PBEsol on r2SCAN geometries predicts that an extra Al atom in borosilicate glass with four B to 15 Si (EF = (E_VBM + E_CBM)/2) (remark: not checked against measurements; the glass is a bond-switching model) has a lowest-energy charge state of 1 e.

LAK predicts that Ti2InC MAX phase (remark: not checked against measurements) has a ρ₀λ product along a (constant mean free path approximation) of 14.3 ×10⁻¹⁶ Ω m², a ρ₀λ product along c (constant mean free path approximation) of 77.7 ×10⁻¹⁶ Ω m² and a direction-averaged ρ₀λ product (constant mean free path approximation) of 19.6 ×10⁻¹⁶ Ω m².